[r2SCAN meta-GGA] RhPaSbH [P3m1]: ΔE_hull = 5 meV atom⁻¹, energy of cohesion = 4.92 eV atom⁻¹, ρ_calc = 10.95 g cm⁻³, formation enthalpy with spin-orbit coupling = -0.755 eV atom⁻¹
[r²SCAN+U] Mn2SnV3P6O24 [P1]: bulk modulus divided by modulus of rigidity = 2.48, longitudinal acoustic velocity = 7.89 km s⁻¹, transverse elastic wave velocity v_t = 4.04 km s⁻¹, average elastic wave velocity v_m = 4.52 km s⁻¹, θ_D = 581 K, minimum lattice thermal conductivity = 1.7 W m⁻¹ K⁻¹
[r2SCAN meta-GGA] TiNbB2 [Amm2]: unscreened Drude plasma energy = 4.75 eV, minimum unscreened plasma energy over polarizations = 3.55 eV, position of the lowest plasmon resonance = 21.51 eV, opaque-surface solar absorptance α_sol = 47 %, daylight transmission at 10 nm thickness = 25 %, spectral extent of optical hyperbolicity = 0.00 eV
[r²SCAN+U+rVV10] Fe3Sb2O4Br4 [Cmce]: paramagnetic Curie–Weiss temperature = -21 K
[HSE06 hybrid DFT] KZnBr3·2H2O [P21/c]: computed electronic band gap = 5.14 eV
[r2SCAN meta-GGA] LaNi2SnSb [P4/nmm]: La-5d N(E_F) per eV per La atom = 0.51, La-4f N(E_F) per eV per La atom = 0.092, Ni-3d N(E_F) per eV per Ni atom = 0.48, Sn-5s N(E_F) per eV per Sn atom = 0.039, Sn-5p N(E_F) per eV per Sn atom = 0.24, Sb-5s N(E_F) per eV per Sb atom = 0.024
[r2SCAN meta-GGA] CrSeS [P-6m2]: paramagnetic Curie–Weiss temperature = -1020 K
[r²SCAN + SOC] Cs2PoI6 [Fm-3m]: r2SCAN+SOC band gap = 1.12 eV